[HSE06 on r2SCAN geometries] amorphous mixed oxide of indium, gallium and zinc in the atomic proportions 1:2:1, O atom (bonded to 2 In and 2 Ga; 2.74 Å from the defect) at an O vacancy holding two H (charge 0; as two H on metals; the missing O was bonded to 3 In; nearest metals In at 2.1 Å, In at 2.1 Å, In at 2.1 Å, Ga at 3.2 Å and Zn at 3.7 Å) (remark: such values missed their lab check; a learned potential made the glass): nuclear quadrupole coupling constant C_Q of ¹⁷O = -2.37 MHz
[HSE06] monoclinic Ga₂O₃, nickel in an interstitial position (remark: a lower state may be missing; less sure for a partly filled d or f shell; the host's gap may be too narrow; this method missed its lab check): (+2/+1) thermodynamic transition level above the valence band edge = 2.62 eV, (+2/+1) thermodynamic transition level below the conduction band edge = 1.60 eV, (+1/0) thermodynamic transition level above the valence band edge = 3.95 eV, (+1/0) thermodynamic transition level below the conduction band edge = 0.28 eV
[r2SCAN] amorphous mixed oxide of indium, gallium and zinc in the atomic proportions 2:3:1, 36 Ga atoms, defect-free, quenched sample 2 (remark: not checked against measurements; a learned potential made the glass): initial-state Ga 1s XPS shift (std. dev. over atoms) = 0.29 eV, minimum minus mean Ga 1s binding energy in the initial-state approximation = -0.56 eV, largest positive deviation of the initial-state Ga 1s core-electron binding energy (CEBE) from its mean over the atoms = 0.49 eV
[r2SCAN+rVV10//rev-vdW-DF2] Al(CH₃)₂Br adsorbate on γ-phase TiAl(110) with Al termination (remark: the same calculation in rev-vdW-DF2 missed its lab check on binding energies; the slab's lower magnetic state isn't used): harmonic Gibbs free energy of adsorption at 10 Pa and 200 °C = -0.13 eV, harmonic Gibbs free energy of adsorption at 10 Pa and 300 °C = 0.14 eV, harmonic Gibbs free energy of adsorption at 10 Pa and 400 °C = 0.42 eV
[RPBE ΔSCF on r2SCAN+rVV10 geometries] (2×2) phase of fcc-site O on Ir(111) at 1/4 ML coverage, C atom (in C9H15Pt; bonded to 2 H and C, and to Ir of the surface) of the adsorbed product of the step Pt(MeCp)Me3 → C9H15Pt* + H* (Pt(MeCp)Me3 dissociates at a C-H bond of the ring's methyl), coverage 0.98 per nm² (remark: not checked against measurements; the product may have lower forms): core-level C 1s binding-energy shift (relative to C bonded to 3 H and C in gaseous Pt(MeCp)Me3, after adding the adsorbate-free surface's work function) = -1.64 eV
[r2SCAN] w-AlN, boron at the aluminum position, charge 0, atom: N with 1 B at 1.68 Å and 3 Al at 1.93 to 1.94 Å, 1.7 Å from the defect: net Bader charge on N in the ground state = -2.32 e, change in N Bader charge relative to the perfect crystal = 0.08 e
[LAK on r2SCAN geometries] amorphous gallium-zinc oxide (2:1 Ga:Zn), O atom (bonded to 3 Ga and 1 Zn at 1.90 to 2.16 Å), defect-free, quenched sample 2 (remark: such values missed their lab check; a learned potential made the glass): nuclear quadrupole coupling constant C_Q of ¹⁷O = -1.84 MHz
[r2SCAN] amorphous InGaZnO4 (cooled at 270 K/ps), Zn atom (bonded to 4 O and 1 H; to 6 O without the defect; 1.80 Å from the defect) at interstitial H (charge -1; as H on metal; nearest metals Ga at 1.8 Å, Zn at 1.8 Å, Zn at 2.0 Å, Ga at 2.7 Å and In at 3.5 Å) (remark: such values missed their lab check; a learned potential made the glass; usually not the lowest form at this charge): ⁶⁷Zn quadrupolar coupling constant C_Q = 20.3 MHz, quadrupolar asymmetry parameter ηQ = 0.84
[transition-state theory on r2SCAN on r2SCAN+rVV10 geometries] hydrogenated amorphous carbon (a-C:H) with 36% H (modelled as C96H54), one H2O molecule (remark: not checked against measurements; the glass is a bond-switching model; for the intact gas, which may also react with the glass; uncertain by an order of magnitude or more; a real film may be far more permeable): log10 of the permeation coefficient in mol/(m·s·Pa) (low-pressure limit, 200 °C, median of 5 cells) = -28.4, log10 of the permeation coefficient in mol/(m·s·Pa) (low-pressure limit, 400 °C, median of 5 cells) = -24.3
[HSE06 on r2SCAN+rVV10 geometries] free-standing HfO₂ slab (parent phase: monoclinic P21/c, orientation: (001), cation layers: 6), with 1 × (O replaced by 2 Cl) on each face per 26 Å² cell (remark: this method missed its lab check; the k-mesh can miss a band edge): ionisation energy I from bulk Ev (mean of top and bottom faces) = 9.12 eV
[r2SCAN+rVV10] 5-fold site on the ScF₃(100) surface, reaction Sc* + 3 F* + 2 CO(g) → Sc vacancy + ScF3(CO)2(g) at a top Sc atom (originally bonded to 5 F), 1.62 nm² cell (remark: not checked against measurements; the vacancy's form may be peculiar to r2SCAN+rVV10): ΔE_rxn per atom removed (overall reaction) = 4.28 eV
[r2SCAN] beta-Si₃N₄, hafnium at the silicon position (remark: this charge state isn't settled): nearest-neighbour distance dNN of Hf (neighbour: N), charge +1 = 1.96 Å, magnitude of the Hf displacement from its lattice site for defect charge +1 = 0.15 Å
[LDA] ZrO₂ (polar orthorhombic, No. 29) doped with Gd and Ta on 6.25% and 6.25% of the cation sites respectively, stress-free, one quasi-random Zr28Gd2Ta2O64 cell (remark: not checked against measurements): a-axis lattice constant = 5.220 Å, lattice constant b = 5.030 Å, c-axis length = 5.044 Å
[rev-vdW-DF2//r2SCAN+rVV10] clean (110) surface of tungsten, reaction Hf(NO3)4 → HfN4O12* (with its ring open) at a full inhibitor layer of (dimethylamino)trimethylsilane (bound by SiMe3(NMe2) → SiC5H14N* + ½ H2; 2.0 per nm²), 1.48 nm² cell (remark: not checked against measurements; other bonds change too; the inhibitors move aside, over an unknown barrier): ΔEr for forming the adsorbed products from the non-interacting reactants = -8.42 eV
[DD-r2SCAN] zinc-blende InP (No. 216), pair made of oxygen at the phosphorus position and oxygen at the phosphorus position, in its lowest form at each charge: relaxation volume in charge state 0 = -35.4 Å3, minimum dE_f/dε over defect orientations for biaxial tensile strain in the (001) plane, charge state 0 = 127 meV/%, biaxial strain coefficient of the defect formation energy ((001) plane, tensile positive), highest value over all orientations, charge state 0 = 151 meV/%, rate of change of the formation energy with uniaxial-stress tensile strain along [110], q = 0, lowest value over orientations = 3 meV/%, strain derivative of the defect formation energy for uniaxial stress along [110] (tensile strain positive), charge state 0, maximum over defect orientations = 123 meV/%
[DD-RSH-CAM] ScAl₇N₈ (No. 8), boron at the nitrogen position, an ordered alloy, on the 2a site with 4 Al neighbours at a mean 1.94 Å: ZPL energy for hole capture by the -1 charge state = 3.23 eV, dFC (hole capture, initial charge state -1) = 0.74 eV, mean phonon energy ħω for hole capture at q = -1 = 72 meV, lower-bound estimate of the Huang–Rhys parameter S for hole trapping in charge state -1 = 10.2, classical activation energy for non-radiative capture of a hole by the defect with charge -1 = 2.11 eV, vertical emission energy for radiative hole capture by the -1 state = 2.50 eV
[rev-vdW-DF2] otherwise hydrogen-covered silicon (110) face, band of the bend of SiH bonded to three Si (4 modes per cell) at the reacting site before the step SiH2Cl2(g) → SiH2Cl* + Cl* (at two bonded surface atoms (bare Si and bare Si)), 1.3 nm² cell (remark: not checked against measurements): absolute IR intensity A per cell (E-field perpendicular to the surface) = 2.2 km/mol
[rev-vdW-DF2] Ti(NH)I₂(ads) on TiN(100) with N/Ti termination: q_Bader(ads) = -0.45 e, adsorption-induced work function change at a coverage of one adsorbate per 1.07 nm² = 0.75 eV, largest harmonic frequency of the adsorbed species = 3415 cm⁻¹
[scalar-relativistic CCSD(T)] isolated neutral Ru–In diatomic system, lowest electronic state found, spin-unrestricted (remark: unlike r2SCAN's): net number of unpaired spins at a separation of 1.8 Å = 1
[B3LYP-D4/C-PCM with no outer waters] aqueous species Ni(C₆H₅O₃)(H₂O)₄⁺, octahedral, triplet, ligand bound by 1 carbonyl O and 1 phenolic O; ligand, in any protonation state: maltolate: O–H bond length for the most positively charged H = 0.971 Å, zero-point vibrational energy = 525.7 kJ/mol, nickel coordination number (CN) = 6
[HSE06] an O vacancy with added N near the interface of amorphous Al2O3 on amorphous InGaZn4O7, 6.4 Å into the amorphous InGaZn4O7 from interface 1 (remark: one site in one model; this method missed its lab check): Fermi contact coupling of 14N at the atom carrying the most spin, charge state 0 = 26.7 MHz
[DD-RSH-CAM] rutile MgF₂, germanium at the magnesium position: highest thermodynamically stable charge state = 2 e, lowest value of q among the stable charge states = -2 e
[HSE06 on r2SCAN+rVV10 geometries] T-phase (P42/nmc) ZrO₂ (112) film with 8 layers of metal ions and vacuum on both sides, indexed on a 3.6 × 3.6 × 5.2 Å cell, with 1 × (3 O replaced by 2 N) on each face per 37 Å² cell (remark: not checked against measurements; it may have no barrier to the lower form; only metastable; the k-mesh can miss a band edge): E_vac − E_CBM(bulk) at the surface with the higher vacuum level = 1.03 eV, χ (bulk CBM, lower-E_vac side) = 0.84 eV
[PBEsol] perovskite modification of NaNbO₃, stress-free, space group R3c, pseudocubic axes a ≤ b ≤ c (remark: not checked against measurements; functionals give different space groups): average polar displacement of Nb along a = 0.115 Å, site-averaged Nb polar displacement δb = 0.115 Å, mean polar off-centring of niobium along the c axis = 0.115 Å
[r2SCAN+rVV10] H₂O adsorbed on the bare (111) facet of Ni, coverage 1.20 per nm², intact: total Bader charge summed over the adsorbate atoms, net of nuclear charge = 0.03 e, adsorption-induced work function change = -0.64 eV, modulus of the adsorbate's Hirshfeld-projected spin magnetic moment = 0.02 μB
[r2SCAN with spin–orbit coupling + Boltzmann transport with a constant mean free path] Li3Pb (Fm-3m), r2SCAN structure (remark: the same calculation in r2SCAN missed its lab check): nH(295 K) from the magnitude of the mean Hall coefficient = 1.94 ×10²² cm⁻³, Hall mobility per nanometre of carrier mean free path (T = 295 K) = 2.02 cm2/V·s
[r2SCAN+rVV10] monoclinic P21/c phase of Hf₀.₅Zr₀.₅O₂ with 1.56% uncompensated vacancies on the O sublattice, clamped to the polar phase's (001) plane at +2% biaxial strain, in its own lowest orientation, one quasi-random Hf16Zr16O63 cell: monoclinic angle β = 99.6 degrees, cell volume per cation = 34.83 Å3, mean of the two in-plane normal stresses (positive in tension) = 0.0 GPa
[HSE06-D3//r2SCAN+rVV10] hexafluoroacetylacetone (enol) adsorbed on 4H-SiC(0001), with one H on each top Si atom, coverage 1.02 per nm², intact (remark: not checked against measurements): adsorption energy, defined as E(adsorbate/surface) − E(surface) − E(free adsorbate) = -0.46 eV
[r2SCAN+rVV10] H-terminated Si₀.₅Ge₀.₅(100)-(2×1) (one H per dimer atom) after adsorption of 1.6 O atoms/nm², 1.23 nm² cell (remark: a rebuilt layer, which a real surface needn't reach; one random arrangement of the alloy; this method missed its lab check on level shifts): slab VBM vs. vacuum = -5.11 eV, conduction band edge position of the slab vs. vacuum = -3.54 eV
[optB88-vdW//r2SCAN+rVV10] clean (111) surface of copper, RuO4 adsorbed on a full inhibitor layer of pivalic acid (bound by tBuCOOH → C5H9O2* + ½ H2; 3.4 per nm²), less one molecule per cell,, 1.48 nm² cell (remark: not checked against measurements; the inhibitors move aside, over an unknown barrier): adsorption energy for molecular (undissociated) adsorption, negative if favorable = -3.21 eV
[r2SCAN+rVV10//rev-vdW-DF2] reaction MoO2Cl2(g) + 5 SiH3Cl(g) → MoSi2(s) + SiCl2(g) + 2 SiO(g) + 5 H2(g) + 5 HCl(g) (remark: this method missed its lab check, putting depositions too far uphill): reaction energy (electronic) = 6.02 eV, Gibbs reaction energy at 200 °C, all gases at 1 bar each = 1.70 eV, Gibbs reaction energy at 300 °C, all gases at 1 bar each = 0.88 eV, Gibbs reaction energy at 400 °C, all gases at 1 bar each = 0.05 eV
[ωB97M-V//ωB97X-D3(BJ)] gas-phase dissociative ionization e⁻ + Ir(hfac)(C2H4) → Ir(hfac)⁺ + C2H4 + 2 e⁻, hfac: hexafluoroacetylacetonato (remark: not checked against measurements): Eth (thermochemical, 0 K) = 10.27 eV